Calculated properties

A 2D sheet of Bi3SbSe2Te4 (space group Cm) (2 monolayers) was studied in LDA (remark: doubtful), where its electron affinity (EA) equals 5.3 eV.
Within PBEsol, Zn2HgCd3Te6 (space group P1) is found to have an electron band mass of 0.04 mₑ.
Within r2SCAN, the ThOS (100) surface (space group P4/nmm) (film thickness 9.8 Å) is found to have an ionisation energy of 5.1 eV.
A 2D sheet of WSSe (space group P-3m1) (3 monolayers) was studied in PET-OMAD-S+D3(BJ) (machine-learned potential), where its energy of cleavage equals 0.9 J/m2.
The (110) surface of γ-CuI (space group F-43m) (14.8 Å film) was studied in PBEsol, where its calculated band gap E_g equals 1.5 eV. Experiment gives bulk CuI (F-43m) a band gap of 2.95 eV (298 K).
Within r2SCAN+D3(BJ), a 2D sheet of In2TeSe (space group R3m) (3 monolayers) is found to have a ⟨d_NN⟩ of 2.742 Å, a vertical height h between the lowest and highest atoms of 22.77 Å and an average layer spacing d_avg of 8.674 Å.
Within PBE+D3(BJ), a 2D sheet of NbSSe (space group P3m1) (2 monolayers) is found to have a ⟨d_NN⟩ of 2.513 Å, a vertical height h between the lowest and highest atoms of 9.179 Å and an average layer spacing d_avg of 5.935 Å.
Within PBEsol, IrRh2Al3 (space group P-3m1) (remark: doubtful: it includes the strain energy of another functional's geometry) is found to have an enthalpy of formation of -1.0 eV/atom.